Simulation summary

| crystal | space group | functional | remark | total magnetic moment per atom [μ_B/atom] |
|---|---|---|---|---|
| rhombohedral LuBiPoSe<sub>2</sub> | No. 160 | optB86b-vdW | - | 0.00 |
| tetragonal YZr<sub>2</sub>SbO<sub>4</sub> | No. 123 | DFT (r2SCAN) | - | 0.00 |
| rhombohedral MnBO<sub>3</sub> | No. 148 | r²SCAN+rVV10 | the magnetic order is undecided | 0.20 |
| HfSn2O6 | P2 | DFT (r2SCAN) | - | 0.00 |
| Hf2TaTc | P4mm | r²SCAN+rVV10 | - | 0.00 |
| hexagonal BaAl<sub>2</sub>O<sub>4</sub> | No. 182 | DFT (r2SCAN) | - | 0.00 |
| PtIr3S6 | Pc | DFT (r2SCAN) | - | 0.00 |
| CsBCl4 | F-43m | DFT-PBE | - | 0.00 |
| orthorhombic BaZnSe<sub>2</sub> | No. 62 | r²SCAN+rVV10 | - | 0.00 |
| cubic Sc<sub>2</sub>MnPt | No. 225 | DFT (r2SCAN) | - | 0.98 |
| hexagonal CsBaGa<sub>2</sub>Sn<sub>2</sub> | No. 194 | DFT (r2SCAN) | - | 0.00 |
| orthorhombic Mg<sub>2</sub>BeTeO<sub>6</sub> | No. 62 | DFT (r2SCAN) | - | 0.00 |
| CdZnS2 | Pmc21 | r²SCAN+rVV10 | - | 0.00 |
| orthorhombic EuY<sub>2</sub>O<sub>4</sub> | No. 63 | DFT (r2SCAN) | - | 0.00 |
| LiCu2Ga | P63/mmc | DFT (r2SCAN) | - | 0.00 |
| Rb₂NaRhF₆ | Fm3̄m | r²SCAN+rVV10 | - | 0.00 |
| V2MoB2 | P4/mbm | DFT (r2SCAN) | - | 0.00 |
| Hf3Fe4Si4 | Immm | DFT-PBE | - | 0.00 |
| HgZnO2 | I-4m2 | DFT (r2SCAN) | - | 0.00 |
| orthorhombic Zn<sub>2</sub>NI | No. 62 | DFT (r2SCAN) | - | 0.00 |
| half-Heusler LiMgBi | F-43m | r²SCAN+rVV10 | - | 0.00 |
| orthorhombic Cd(OH)<sub>2</sub> | No. 31 | DFT (r2SCAN) | - | 0.00 |
| triclinic Cr<sub>2</sub>VO<sub>6</sub> | No. 2 | r²SCAN+U | the magnetic order is undecided | 0.56 |
| Sr2MnRuO6 | P4/mmm | DFT (r2SCAN) | - | 0.00 |
| hexagonal KAuP | No. 194 | DFT (r2SCAN) | - | 0.09 |
| monoclinic PdF<sub>2</sub> | No. 14 | DFT (r2SCAN) | - | 0.00 |
| V2C | P-3m1 | r²SCAN+rVV10 | - | 0.00 |
| Ta4SiC3 | P63/mmc | DFT-PBE | - | 0.00 |
| cubic Ba<sub>2</sub>NiPoO<sub>6</sub> | No. 225 | PBE0 | - | 0.00 |
| tetragonal BaAg<sub>2</sub>SiSe<sub>4</sub> | No. 121 | hybrid DFT (HSE06) | - | 0.00 |
| tetragonal BeNi<sub>3</sub>S<sub>4</sub> | No. 115 | DFT (r2SCAN) | the magnetic order is undecided | 0.00 |
| triclinic Mg<sub>2</sub>Cr(PO<sub>4</sub>)<sub>2</sub> | No. 2 | r²SCAN+U | - | 0.00 |